Simulation summary

MnCu3O4 [Fmmm]; HSE06 hybrid DFT (remark: doubtful: the reference from which the result counts may be unsound); formation energy referenced to the P42/mmc phases of CuO and MnO -209.2 meV per atom
Mn3CuO4 [Fmmm]; DFT (PBEsol) (remark: doubtful: the cell and its end members may not have kept one structure); formation energy referenced to the P42/mmc phases of CuO and MnO -69.15 meV per atom